Q: What does r²SCAN give for Ga3Au2Sc3 in Cmcm, no. 63?
A: The 4p-projected electron count per Ga site in the occupied bands is 2.7 and the barycentre of the filled part of the Ga 4p band referenced to the Fermi energy is -2.76 eV.

Task: estimate the r²SCAN result for CdSO4·H2O in P21/c, no. 14.
Answer: 4d-projected electron count per Cd site in the occupied bands 10, centre of gravity of the occupied Cd 4d states with respect to the top of the valence band -5.96 eV, 1s-projected electron count per H site in the occupied bands 0.4, centre of gravity of the occupied H 1s states with respect to the top of the valence band -7.15 eV, 3p-projected electron count per S site in the occupied bands 1.2 and centre of gravity of the occupied S 3p states with respect to the top of the valence band -5.97 eV

Q: What does r²SCAN give for Ag2AuIn in I4/mmm?
A: The 4d-projected electron count per Ag site in the occupied bands is 9.8, the barycentre of the filled part of the Ag 4d band referenced to the Fermi energy is -5.01 eV, the 5d-projected electron count per Au site in the occupied bands is 9.7, the barycentre of the filled part of the Au 5d band referenced to the Fermi energy is -4.81 eV, the 5s-projected electron count per In site in the occupied bands is 1.4 and the barycentre of the filled part of the In 5s band referenced to the Fermi energy is -5.97 eV.

Task: estimate the r²SCAN result for AgBiSe2O8 in I-4, no. 82.
Answer: 4d-projected electron count per Ag site in the occupied bands 9.9, centre of gravity of the occupied Ag 4d states with respect to the top of the valence band -0.81 eV, 6s-projected electron count per Bi site in the occupied bands 1.9, centre of gravity of the occupied Bi 6s states with respect to the top of the valence band -9.30 eV, 6p-projected electron count per Bi site in the occupied bands 1.2 and centre of gravity of the occupied Bi 6p states with respect to the top of the valence band -5.50 eV